Computed values

compound; symmetry; case; method; remark; result
the aqueous cleavage of the Si-N bond of Si(NH2)F2-N(SiH3)2 (a cluster model of silicon nitride) by OH⁻; -; 3 further explicit waters, etchant at 1 mol/L, an alternative to the lowest path found, associative path; LC-ωPBE-D3(BJ)/SMD//B3LYP-D4; "this method missed its lab check; ωB97M-V's Si-N barriers are far below those from measured etch rates"; ΔG‡ at 25 °C (maximum rise in G from the reactants or any prior minimum) 65.2 kJ/mol
the reaction Al(Me-amd)I2* → Al(Me-amd)I* + I* on Al/Sc-terminated Al3Sc(111); -; Me-amd: N,N'-dimethylacetamidinate; harmonic transition-state theory on r²SCAN+rVV10//rev-vdW-DF2; "the same calculation in rev-vdW-DF2 missed its lab check on barriers; an adsorbate has partly split"; "log10 k_fwd (s⁻¹) at 200 °C 11.0; log10 k_fwd (s⁻¹) at 300 °C 11.3; log10 k_fwd (s⁻¹) at 400 °C 11.4"
gas-phase dissociation Ti(NMe2)2(OH) → Ti(NMe2)(OH) + NMe2; -; -; PBE0-D3(BJ)//ωB97X-D3(BJ); not checked against measurements; 0 K bond dissociation energy 3.44 eV
BCl₃/Mo(110); -; -; RPBE//rev-vdW-DF2; the same calculation in rev-vdW-DF2 missed its lab check; "adsorption energy ΔE_ads (exothermic negative) -0.96 eV; formation energy referenced to gas-phase HCl, BH₃ and H₂ -3.10 eV"
amorphous InGaZnO₄ (a-InGaZnO₄); -; "O atom (bonded to 2 In and 1 Ga; 3.82 Å from the defect) at interstitial H (charge -1; as H on metal; nearest metals Zn at 1.6 Å, Zn at 1.7 Å, Ga at 2.5 Å, Ga at 2.8 Å and In at 3.5 Å)"; HSE06 on r²SCAN geometries; "such values missed their lab check; a learned potential made the glass; usually not the lowest form at this charge; includes a lasting rearrangement of the glass"; ¹⁷O quadrupole coupling C_Q (eQV_zz/h) 5.78 MHz
HCO on Cl-precovered Rh(111) (6.0 Cl/nm²); -; 1.01 nm² surface supercell; rev-vdW-DF2; this method missed its lab check on clean surfaces; formation energy referenced to gas-phase CH₄, H₂O and H₂ 1.49 eV
amorphous HfO2 with 6.7 OH per nm²; -; reaction O-H* + PH2(tBu) → O-PH(tBu)* + H2 (PH2(tBu) = (tert-butyl)phosphine), 1.19 nm² cell; HSE06-D3(BJ)//r²SCAN+rVV10; "not checked against measurements; one patch of a glass that a learned potential made"; annealed-surface reaction energy, separated reactants to separated products -0.56 eV
aqueous reaction H2O + Si(OH)3(OSi(OH)(OSi(OH)3)2) → Si(OH)4 + Si(OH)3(OSi(OH)2(OSi(OH)3)); -; 1 molar in pure water, molecules treated as undissociated, explicit solvent omitted; DLPNO-CCSD(T)/CBS//B3LYP-D4 plus ωB97M-V/SMD solvation; checked against only a few measurements; reaction free energy at 25 °C 18.1 kJ/mol
pristine Ru(0001); -; "reaction [C4H10O3P]* + MoCl5 → Cl* + [C4H10O3P]MoCl4* at a full inhibitor layer of butylphosphonic acid (bound by BuPO3H2 → PC4H10O3* + ½ H2; 5.7 per nm²), less one molecule per cell,, 1.57 nm² surface unit cell"; r²SCAN+rVV10; "includes a rearrangement of the surface; the reference layer relaxed to a lower form"; "reacting Mo-O distance at the transition state 2.51 Å; reacting Mo-Cl distance at the transition state 2.82 Å; reacting Cl-Ru distance at the transition state 3.36 Å; reacting O-Ru distance at the transition state 2.33 Å"
silanol-terminated SiO₂(101) in the α-cristobalite structure, αOH = 4.9 OH/nm² (single silanols only); -; "reaction O-AlEt2* + NH3 → O-AlEt(NH2)* + C2H6 (co-reactant's ligand exchange; following O-H* + AlEt3 → O-AlEt2* + C2H6; the grafted Al is bonded to one O and one OH of the surface), surface cell area 1.63 nm²"; HSE06-D3(BJ)//r²SCAN+rVV10; r2SCAN+rVV10 missed its lab check on barriers; "ΔE‡ (from the adsorbed state) 0.87 eV; apparent activation energy (TS relative to the separated reactants) -0.22 eV; ΔE‡_rev (adsorbed products) 0.64 eV"
monoclinic ZrO₂; No. 14; nearest-neighbor Hᵢ–Oᵢ pair, charge +1, on the O site with 3 Zr at 2.05 to 2.16 Å, atom: Zr with 8 O at 2.08 to 2.29 Å, 2.2 Å from the defect; DFT (r2SCAN); -; "ground-state Bader charge of Zr 2.67 e; Bader charge difference Δq of Zr (defective minus pristine crystal) 0.01 e"
nitrogen substituting for oxygen in amorphous indium gallium oxide with In:Ga = 3:1; -; at an O site with original Ga–O bonds of 1.89 and 1.98 Å and In–O bonds of 2.15 and 2.45 Å; DD-PBE0; "a learned potential made the glass; not checked against measurements, and a related check on crystals missed; one site in one model"; "(+/-) defect level below the bottom of the conduction band 0.64 eV; (+/-) defect level above the top of the valence band 2.36 eV"